Computed values

* Co3Si [Fm-3m]: HISS lowest optical phonon at the zone centre (negative if imaginary) 217.3 cm⁻¹
* AgBSe2 [I-42d, tetragonal]: HISS calculated smallest direct gap 2.965 eV
* Y3ZnAl2 [P4/mmm, tetragonal]: DFT (PBEsol) resistivity times mean free path, ρλ (in the basal plane) 19.59 10⁻¹⁶ Ω m², resistivity times mean free path, ρλ (along c) 27.91 10⁻¹⁶ Ω m², Poisson's ratio (Hill average) 0.250, longitudinal speed of sound in a polycrystal 5.069 km/s, transverse speed of sound in a polycrystal 2.926 km/s, elastic Debye temperature 343.1 K
* BaSrCu2S2F2 [P4mm]: r2SCAN+D4 electron effective mass 0.52 m_e